crystal	symmetry	system	theory	remark	result
clean CoSi₂(111) with the surface stacking sequence Si/Co/Si	-	N atom (bonded to 2 C and Zr) of intact adsorbed Zr(NMe2)4, coverage 0.91 per nm²	RPBE ΔSCF on r2SCAN+rVV10 geometries	its lab check passed, but had no case like this; the hole is probably overscreened in this small cell	N 1s core-electron binding energy (CEBE) from EF on a scale anchored to one measured line 398.07 eV
organosilicate glass (SiCOH) with one methyl group to each Si (modelled as Si22C22O33H66)	-	one CO2 molecule, at one cell's bottleneck, centred 1.25 Å from the nearest atom of the undisturbed glass, closest contact O to H 2.51 Å	transition-state theory on r2SCAN+rVV10	not checked against measurements; the glass is a bond-switching model; the gas only turns or shifts at the saddle; one of the path's saddles is unconfirmed, so the barrier may be too low; uncertain by an order of magnitude or more; a real film may be far more permeable	log10 permeability coefficient (mol m⁻¹ s⁻¹ Pa⁻¹) for that cell at 25 °C, dilute gas -15.8; log10 permeability coefficient (mol m⁻¹ s⁻¹ Pa⁻¹) for that cell at 200 °C, dilute gas -15.4; log10 permeability coefficient (mol m⁻¹ s⁻¹ Pa⁻¹) for that cell at 400 °C, dilute gas -15.1
InP	-	(V_In–O_P) defect complex, in its lowest form at each charge	DD-r2SCAN	-	relaxation volume in charge state -1 with the Fermi level at the valence band maximum -28.1 Å³; relaxation volume in charge state -1 with the Fermi level at the conduction band minimum -42.2 Å³; (dE_f/dε_∥)_min over orientations, (001) biaxial strain, tension positive, q = -1, EF = E_VBM 92 meV/%; maximum dE_f/dε over defect orientations for biaxial tensile strain in the (001) plane, q = -1, EF at the VBM 125 meV/%; strain derivative of the defect formation energy for uniaxial stress along [110] (tensile strain positive), charge state -1, EF at the VBM, minimum over defect orientations 24 meV/%; upper limit over orientations of the formation energy vs. tensile strain slope, uniaxial stress along [110], charge -1, Fermi energy at the valence band edge 99 meV/%
electron-induced heterolytic cleavage SnH₂(OH₂) → SnH(OH₂)⁺ + H⁻ in the gas phase	-	-	CCSD(T)//ωB97X-D3(BJ)	not checked against measurements	thermodynamic threshold (T = 0 K) 8.24 eV
surface reaction Al(CH₃CH(CH₂)CH₃)F(ads) → Al(CH₃CH(CH₂)CH₃)(ads) + F(ads) on NiAl(110) with Al/Ni termination	-	-	rev-vdW-DF2	-	r(Al···F) of the scissile bond in the transition structure 2.75 angstrom; rigid-slab imaginary frequency at the first-order saddle point, given as a positive number 74 cm⁻¹; net charge on the adsorbate at the saddle point (Bader partitioning) 0.02 e; ZPVE correction to the forward barrier height -0.02 eV
substrate-free ZrO₂ film 6 cation layers thick, cut parallel to the (101) plane of the tetragonal P42/nmc crystal	-	indexed on a 3.6 × 3.6 × 5.2 Å cell, bare, doped with 1 Ge for Zr per 45 Å² cell, dopants in the outermost cation layer	r2SCAN on r2SCAN+rVV10 geometries	not checked against measurements	ΔE_sol(Ge) (rutile GeO₂ in, monoclinic ZrO₂ out) 0.256 eV per Ge; Δ(E_vac,near − E_vac,far) on doping (faces near to and far from the dopants) 0.01 eV
C₆H₆N₃⁺(aq)	-	singlet, protonated at ring N ×2; ligand, in any protonation state: benzotriazole	ωB97M-V/SMD//B3LYP-D4 with 12 explicit outer waters	-	average summed intrinsic atomic orbital charge of the outer-sphere waters 0.20 e
Al(CH3) adsorbed on Al/Co-terminated CoAl(110)	-	-	r2SCAN+rVV10//rev-vdW-DF2	the same calculation in rev-vdW-DF2 missed its lab check; the slab's lower magnetic state isn't used	formation energy w.r.t. Al(s) + CH₄(g) + H₂(g) -1.01 eV
Ga–P bond scission in Ga(OH)₂(H₂O)-PH₂, a molecular model of GaP, via acidic hydrolysis with H₃O⁺ in water	-	3 further explicit waters, etchant at 1 mol/L, hydrolysis	ωB97M-V/SMD//B3LYP-D4	this method missed its lab check; the metal has fewer neighbors than in many solids, so may react far more easily than its film; the metal may hold too few waters; ωB97M-V's barriers on metals are below measured ones	gas-phase ΔEel part of the activation Gibbs energy at 25 °C 111.2 kJ/mol; continuum solvation contribution to the Gibbs energy of activation at 25 °C -30.6 kJ/mol; contribution of the zero-point energy change to the free energy of activation at 25 °C -13.7 kJ/mol; ΔH_therm contribution to ΔG‡(25 °C) -0.9 kJ/mol; entropic component of the activation free energy (−TΔS, 25 °C) 1.6 kJ/mol
polar orthorhombic (Pca21) ZrO₂ with Si on 6.25% of the cation sites	-	(111) film at +1% biaxial strain, one quasi-random Zr30Si2O64 cell, uniform polarization reversal through the tetragonal structure	r2SCAN+rVV10	the polar phase is strongly distorted	mean displacement of the anion sublattice relative to the cation sublattice 0.442 angstrom; average effective charge carried by an anion during switching -1.96 e
amorphous HfO₂ surface with an OH density of 6.7 nm⁻²	-	reaction Ru(tmm)(CO)3 → Ru(tmm)(CO)2* + CO (Ru(tmm)(CO)3 = tricarbonyl(trimethylenemethane)ruthenium) at a full inhibitor layer of (dimethylamino)trimethylsilane (bound by SiMe3(NMe2) + H* → SiC3H9* + C2H7N; 2.5 per nm²), less one molecule per cell,, 1.19 nm² cell, gas at 10 Pa	transition-state theory on HSE06-D3(BJ)//r2SCAN+rVV10	not checked against measurements; an unconfirmed saddle; one patch of a glass that a learned potential made; the top may be a constrained point on the way into the layer; with estimated vibrations	Arrhenius activation energy of the reaction from the adsorbed state at 250 °C 1.96 eV; log10 of the rate constant from the adsorbed state in s⁻¹ at 250 °C -5.7; log10 of the reverse rate constant in s⁻¹ at 250 °C 5.4; lg of the reactive collision probability at the surface at 250 °C -15.6
amorphous Ta2O5 with 4.7 OH per nm²	-	tricarbonyl(trimethylenemethane)ruthenium adsorbed on a full inhibitor layer of acetylacetone (enol) (bound by Hacac + OH* → C5H7O2* + H2O; 3.1 per nm²), less one molecule per cell,, 1.27 nm² cell	transition-state theory on rev-vdW-DF2//r2SCAN+rVV10	not checked against measurements; one patch of a glass that a learned potential made; the slab has a lower form; with estimated vibrations	Arrhenius Ea for molecular desorption at 250 °C 0.66 eV; log10[k_des,mol (s⁻¹)] at 150 °C 9.6; log10[k_des,mol (s⁻¹)] at 250 °C 11.2; log10[k_des,mol (s⁻¹)] at 350 °C 12.2
Hf₀.₅Zr₀.₅O₂ (orthorhombic) between TiN(111) contacts	-	added N atom (bonded to 3 Ti at 2.08 to 2.27 Å and 2 Hf at 2.14 to 2.30 Å; 1.4 Å outside the electrode's outer plane that the polarization points away from) at N on O's site (1.4 Å outside the electrode's outer plane that the polarization points away from) in a stack	LAK ΔSCF on r2SCAN geometries	atoms' shifts narrowly missed their lab check; one small model of the interface; the stack's own moments are left out	BE(N 1s) from the Fermi level after calibration against a single measured line 396.76 eV; ΔBE of N 1s (reference: mean line inside the electrode, defect absent) -0.23 eV
baddeleyite (ZrO₂)	-	Mg_Zr center, charge 0	r²SCAN	such values missed their lab check	initial-state O 1s core-level binding energy shift relative to the pristine crystal for an atom 2.4 Å from the defect center -0.18 eV; initial-state O 1s core-level binding energy shift relative to the pristine crystal for an atom 3.5 Å from the defect center -0.07 eV; initial-state O 1s core-level binding energy shift relative to the pristine crystal for an atom 3.6 Å from the defect center 0.05 eV; initial-state O 1s core-level binding energy shift relative to the pristine crystal for an atom 4.6 Å from the defect center 0.19 eV
GaAl₇N₈	Cm	Zr_Ga center, an ordered alloy	HSE06	a lower state may be missing; a charge may not be stable; a further charge may be stable; this method missed its lab check	lowest charge state that is stable -1 e
Mn + Sn system (two neutral atoms in free space)	-	lowest electronic state found	scalar-relativistic r2SCAN	-	energy difference ΔE between the second-lowest and lowest electronic configurations found at a separation of 2 Å 0.89 eV; energy difference ΔE between the second-lowest and lowest electronic configurations found at a separation of 2.2 Å 0.71 eV; energy difference ΔE between the second-lowest and lowest electronic configurations found at a separation of 2.4 Å 0.56 eV
Ni at the [1-210](10-12) STGB in hcp Ru (tilt axis [1-210], boundary plane (10-12))	-	one solute atom per 0.69 nm²	RPBE	the same calculation in r2SCAN missed its lab check	minimum segregation energy over all sites, relative to a substitutional site in bulk Ru (negative if bound) -0.48 eV
gaseous MoCl5(NHtBu)	-	name: (tert-butylamido)pentachloromolybdenum	r2SCAN-D4//ωB97X-D3(BJ)	not checked against measurements; the neutral has a lower form; the ion is at best metastable	first adiabatic ionization energy (cation relaxes to a rearranged structure) 8.36 eV
alpha-quartz SiO2	P3221	F on O's site next to Ge on Si's site, charge -1	r²SCAN	-	net atomic charge from Bader analysis for one O atom 4.1 Å from the center of the defect -1.63 e; net atomic charge from Bader analysis for one Si atom 4.1 Å from the center of the defect 3.25 e
InAl₇N₈	Cm	Siᵢ center, an ordered alloy, with chemical potentials relative to the elements of -2.71 eV for Si	r2SCAN with HSE06 band edges	a lower state may be missing; the guest may have taken a host atom's site; not converged with the cell's size; an unsure finite-size correction; not checked against measurements	formation energy E_f of the defect with charge +4 for a Fermi level at the top of the valence band -1.42 eV; midgap formation energy 7.64 eV
gas-phase reaction Zr(NMe2)3(OtBu) → Zr(NMe2)3(OH) + Me2C=CH2	-	-	transition-state theory on ωB97M(2)//PBE0-D3(BJ)	not checked against measurements	log10 of the first-order rate coefficient at the high-pressure limit, in s⁻¹, at 200 °C -15.1; log10 of the first-order rate coefficient at the high-pressure limit, in s⁻¹, at 300 °C -10.0; log10 of the first-order rate coefficient at the high-pressure limit, in s⁻¹, at 400 °C -6.5
SiO2 on Si(001) (model 2)	-	O atom (bonded to 2 Si at 1.59 Å with an angle of 163°; 3.6 Å from the defect's centre; 3.9 Å into the amorphous SiO2 from the interface) at an O vacancy (charge 0; 2.5 Å into the amorphous SiO2 from the interface) in a stack	PBEsol ΔSCF on HSE06 geometries	atoms' shifts narrowly missed their lab check; one small model of the interface	O 1s BE shift (reference: mean peak position inside the amorphous SiO₂, defect absent) -0.20 eV; initial-state O 1s CLS vs. the mean line of the defect-free a-SiO₂ interior -0.17 eV; final-state relaxation component of the oxygen 1s photoemission shift from the average line inside the amorphous SiO₂ before the defect is introduced -0.03 eV
tetragonal-phase (P4mm) BaTiO₃(001) with SrO-terminated SrRuO₃(001) top and bottom contacts shorted together	-	17 cation planes thick, ending in TiO2, cubic perovskite SrRuO3 strained to fit the film, abrupt single-domain model, with Al in place of all the outermost cations at its top interface, polarized toward the top interface	LDA on r2SCAN+rVV10 geometries	not checked against measurements; sensitive to spin	top-contact Schottky barrier for electrons minus that of the stoichiometric contact 0.77 eV
single Pt adatom on suspended graphene containing a H-passivated divacancy, one H on each of its 4 edge atoms	-	-	RPBE on r2SCAN+rVV10 geometries	not checked against measurements; a trap on the path costs more to leave; the highest hop lies on one face, not in the crossing	barrier to cross the sheet from its landing position 1.22 eV
gas-phase reaction La(guan)3 → La(guan)2 + guan	-	guan: N,N'-diisopropyl-2-dimethylamidoguanidinato	a collision-limit estimate on PBE0-D3(BJ)	not checked against measurements; the functionals disagree widely	maximum possible log10 k∞ at 200 °C, k∞ in s⁻¹ -28.6; maximum possible log10 k∞ at 300 °C, k∞ in s⁻¹ -19.6; maximum possible log10 k∞ at 400 °C, k∞ in s⁻¹ -13.3
a-BN with sp² hybridization	-	reaction B-N + NH3 → B-NH2 + H-N of one molecule with one B-N bond, at one 1.5 Å bond picked as typical, with the attacked B bonded to 3 N, and the leaving N to 3 B at angles of 114° and 115° to the bond	r2SCAN on r2SCAN+rVV10 geometries	not checked against measurements; the glass is a bond-switching model; other bonds change too	ΔE(free molecule + empty glass → pre-reaction complex) 0.50 eV
electron-induced heterolytic cleavage SiH₃(NCO) → SiH₂(NCO)⁺ + H⁻ in the gas phase	-	-	CCSD(T)//ωB97X-D3(BJ)	not checked against measurements	thermodynamic threshold (T = 0 K) 10.77 eV
the gas-phase dissociative ionization e⁻ + TiCl(OEt) → TiCl + OEt⁺ (rearranged) + 2 e⁻	-	-	B2GP-PLYP-D3(BJ)//ωB97X-D3(BJ)	not checked against measurements	thermodynamic threshold (T = 0 K) 11.24 eV
adsorbed CH₃OH on Rh(111) with preadsorbed CH₂CHCH₂ at 3.0 per nm²	-	1.01 nm² cell	RPBE//rev-vdW-DF2	the same calculation in rev-vdW-DF2 missed its lab check on clean surfaces	adsorption energy (negative values indicate binding) 0.23 eV
gaseous RuCl3(NH2)⁺	-	doublet, cation of: amidotrichlororuthenium	ωB97X-D3(BJ)	-	smallest ruthenium–chlorine internuclear separation (central atom to ligand) 2.130 angstrom; longest Ru(center)–Cl(ligand) distance 2.152 angstrom; r(Ru-N) 1.783 angstrom; smallest Cl–Ru–Cl valence angle 105 deg; widest angle at ruthenium between two Ru–Cl bonds 125 deg; min ∠Cl-Ru-N 94 deg
gaseous Sb(SiMe3)⁺	-	rearranged, cation of: (trimethylsilyl)antimony	ωB97M-V//ωB97X-D3(BJ)	-	GS spin multiplicity 2
GaN(0001), with OH on three in four of the top Ga atoms and H2O on the rest	-	reaction OH* + aniline → NHPh* + H2O, 1.05 nm² cell, gas at 10 Pa	transition-state theory on r2SCAN+rVV10	this method missed its lab check on sticking probabilities; other bonds change too; the polar slab has an unscreened field; the slab has a lower form	Arrhenius activation energy of the reaction from the adsorbed state at 250 °C 0.99 eV; log10(A / s⁻¹) for the reaction from the adsorbed state at 250 °C 10.0; log10 of the rate constant from the adsorbed state in s⁻¹ at 250 °C 0.5; log10 of the reverse rate constant in s⁻¹ at 250 °C 6.3; lg of the reactive collision probability at the surface at 250 °C -10.8